Simulation summary

Formula & Case & Method & Remark & Result \\
\hline
bare Pt(111) & reaction MoO2Cl2 → MoO2Cl* + Cl* at a full inhibitor layer of pyridine (bound by pyridine → C5H4N* + ½ H2; 4.2 per nm²), 1.67 nm² cell & rev-vdW-DF2//r²SCAN+rVV10 & not checked against measurements; the inhibitors move aside, over an unknown barrier & adsorbed-product state energy with respect to the isolated reactants -0.38 eV \\
bare Ru(0001) & reaction Co(CO)3(NO) → Co(CO)2(NO)* + CO* at a full inhibitor layer of (dimethylamino)trimethylsilane (bound by SiMe3(NMe2) → SiC5H14N* + ½ H2; 1.9 per nm²), less one molecule per cell,, 1.57 nm² cell & r²SCAN+rVV10 & not checked against measurements & adsorbed-product state energy with respect to the isolated reactants -4.33 eV \\
OH-covered m-HfO2(-111) (terminal hydroxyls: 2.3 nm⁻², bridging hydroxyls: 2.3 nm⁻²) & reaction O-H* + HfCl4 → O-HfCl3* + HCl at a full inhibitor layer of butanethiol (bound by BuSH + OH* → C4H9S* + H2O; 3.8 per nm²), less one molecule per cell,, in-plane cell area 1.31 nm² & rev-vdW-DF2//r²SCAN+rVV10 & not checked against measurements & adsorbed-product state energy with respect to the isolated reactants -1.05 eV; reaction energy from the separated reactants to the separated products -0.71 eV \\
distorted bare cubic TaN(100) surface & reaction MoO2Br2 → MoO2Br* + Br*, in-plane cell area 1.54 nm² & rev-vdW-DF2//r²SCAN+rVV10 & not checked against measurements; a structure isn't fully relaxed; its electronic state is in doubt; other bonds change too; the ideal slab's distortion is peculiar to this cell & ΔE_rxn (separated reactants → adsorbed products, surface annealed) -5.44 eV \\
bare W(110) & reaction Y(MeCp)3 → C18H20Y* + H* (by C-H scission; Y(MeCp)3 = tris(methylcyclopentadienyl)yttrium), 1.13 nm² cell & RPBE//r²SCAN+rVV10 & not checked against measurements & ΔE_rxn (separated reactants → adsorbed products, surface annealed) -1.60 eV \\
amorphous Si3N4 surface with 4.3 NH2 nm⁻² and 4.3 NH nm⁻² & reaction N-H* + Ru(EtCp)2 → N-Ru(EtCp)* + EtCpH (Ru(EtCp)2 = bis(ethylcyclopentadienyl)ruthenium) at a full inhibitor layer of 1,2-ethanedithiol (bound by ethanedithiol + NH2* → C2H5S2* + NH3; 3.4 per nm²), less one molecule per cell,, in-plane cell area 1.16 nm² & ωB97M-V//r²SCAN+rVV10 & not checked against measurements; its edge-sharing tetrahedra may be unusually reactive; one patch of a glass that a learned potential made; the reference layer relaxed to a lower form; the slab has a lower form & adsorbed-product state energy with respect to the isolated reactants 1.42 eV \\
bare Mo(110) & reaction AlCl3 → AlCl* + Cl* + Cl*, 1.12 nm² cell & r²SCAN+rVV10 & not checked against measurements & adsorbed-product state energy with respect to the isolated reactants -3.89 eV \\
a-SiO2 (4.1 OH/nm²) & reaction O-H* + ZrCp(NMe2)3 → O-Zr(C5H5)(NMe2)2* + HNMe2 (ZrCp(NMe2)3 = (cyclopentadienyl)tris(dimethylamido)zirconium) at a full inhibitor layer of (dimethylamino)trimethylsilane (bound by SiMe3(NMe2) + H* → SiC3H9* + C2H7N; 2.8 per nm²), less one molecule per cell,, in-plane cell area 1.45 nm² & r²SCAN+rVV10 & not checked against measurements; one patch of a glass that a learned potential made; the slab has a lower form & adsorbed-product state energy with respect to the isolated reactants -1.12 eV \\
hydroxylated m-ZrO2(-111) with 4.5 bridging OH/nm² & reaction [C4H9S]* + MoO2Cl2 → Cl* + [C4H9S]MoO2Cl* at a full inhibitor layer of butanethiol (bound by BuSH + OH* → C4H9S* + H2O; 3.0 per nm²), in-plane cell area 1.33 nm² & rev-vdW-DF2//r²SCAN+rVV10 & not checked against measurements; in the adsorbed product the ligand only bridges to the surface & adsorbed-product state energy with respect to the isolated reactants -2.00 eV \\
TiN (100), bare & reaction Ru(tmm)(CO)3 → Ru(tmm)(CO)2* + CO* (Ru(tmm)(CO)3 = tricarbonyl(trimethylenemethane)ruthenium) at a full inhibitor layer of pinacolborane (bound by HBpin → HBpin*; 2.2 per nm²), less one molecule per cell,, in-plane cell area 1.78 nm² & r²SCAN+rVV10 & not checked against measurements; its electronic state is in doubt; the inhibitors move aside, over an unknown barrier & adsorbed-product state energy with respect to the isolated reactants -1.60 eV \\
bare Cu(111) surface & reaction [C4H9S]* + HfCp(OMe)3 → OMe* + [C4H9S]Hf(C5H5)(OMe)2 (HfCp(OMe)3 = (cyclopentadienyl)trimethoxohafnium) at a full inhibitor layer of butanethiol (bound by BuSH → C4H9S* + ½ H2; 6.1 per nm²), less one molecule per cell,, in-plane cell area 1.48 nm² & optB88-vdW//r²SCAN+rVV10 & not checked against measurements & reaction energy from the separated reactants to the separated products 1.69 eV \\
hydroxylated hexagonal La2O3(0001), with 10.0 OH per nm² & reaction O-H* + HfCp(NMe2)3 → O-Hf(C5H5)(NMe2)2* + HNMe2 (HfCp(NMe2)3 = (cyclopentadienyl)tris(dimethylamido)hafnium), 1.20 nm² cell & ωB97M-V//r²SCAN+rVV10 & not checked against measurements; the slab has a lower form; the surface has many forms, and lower ones may exist & adsorbed-product state energy with respect to the isolated reactants -1.94 eV; reaction energy from the separated reactants to the separated products -1.79 eV; by-product desorption energy 0.15 eV \\